Computed values

With HSE06 ΔSCF on r2SCAN+rVV10 geometries, we obtain for an N atom (bonded to 3 C, and to Hf of the surface) of intact adsorbed NEt3 on amorphous HfO2 surface with OH at an areal density of 6.7 nm⁻² (θ = 0.84 nm⁻²) (remark: not checked against measurements; one small patch, and a learned potential made the glass) a core-level N 1s binding-energy shift (relative to N bonded to 3 C in gaseous NEt3) of -0.26 eV.
With r2SCAN ΔSCF, we obtain for a H–vacancy defect pair (H_{i}–V_{N}) in AlN (charge -2, atom: N with 4 Al at 1.83 to 1.95 Å, 2.3 Å from the defect) (remark: such values missed their lab check) a ΔEB(N 1s) relative to the perfect crystal of -1.57 eV, a N 1s BE shift due to initial-state effects, relative to the perfect lattice of -1.42 eV and a final-state contribution to the N 1s core-level shift relative to the perfect crystal of -0.15 eV.
With HSE06 ΔSCF on r2SCAN+rVV10 geometries, we obtain for an N atom (bonded to H and 2 C; donating an H bond to F) of intact adsorbed imidazole on am-SiO2 with a surface F concentration of 4.1 at./nm² (θ = 0.69 nm⁻²) (remark: not checked against measurements; one small patch, and a learned potential made the glass; the surface is metastable, as it has a lower form) a core-level N 1s binding-energy shift (relative to N bonded to H and 2 C in gaseous imidazole) of 1.12 eV.
Calculations on a vacancy–Hf defect pair (V_{N}–Hf_{Si}) in beta-Si3N4 (P63/m, hexagonal) (charge +1, on the N site with 3 Si at 1.73 Å, atom: N with 2 Si at 1.70 to 1.71 Å and 1 Hf at 1.98 Å, 2.0 Å from the defect) with HSE06 ΔSCF on r2SCAN geometries (remark: such values missed their lab check) yield a N 1s binding energy shift with respect to the corresponding site in the pristine bulk of -0.20 eV and a N 1s core-level shift with respect to the site-averaged pristine bulk value of -0.10 eV.